Simulation summary

| compound | symmetry | theory | isochoric specific heat at 298 K [J/(g K)] |
|---|---|---|---|
| Ba2ZnS3 | Pnma | r²SCAN+rVV10 | 0.323 |
| Pr3WO6(BO3) | P63 | r²SCAN | 0.336 |
| lithium fluorosulfate | C2/m | r²SCAN+rVV10 | 0.923 |
| LaMnSbO | P4/nmm | r²SCAN | 0.277 |
| Nb2FeNiSn2 | I-42d | r²SCAN | 0.257 |
| CuAu-ordered GaAlAs2 | P-4m2 | r²SCAN | 0.366 |
| Sr6TeSe2S3 | C2/m | r²SCAN+rVV10 | 0.317 |
| InAl(BO3)2 | R-3 | r²SCAN | 0.570 |
| Li3GaSiO5 | Pna21 | r²SCAN | 0.849 |
| SrAgScS3 | P21/m | r²SCAN | 0.414 |
| kaolinite Al2Si2O5(OH)4 | - | r²SCAN+rVV10 | 0.921 |
| Cs2BeCrS4 | Fddd | r²SCAN+rVV10 | 0.387 |
| Ba5Nb3O3F20 | P63/m | r²SCAN | 0.471 |
| α-YDS | P-1 | r²SCAN | 0.539 |
| Sr2AuSb | Fm-3m | r²SCAN+rVV10 | 0.199 |
| Ba4In2Te2S5 | P4/mbm | r²SCAN+rVV10 | 0.259 |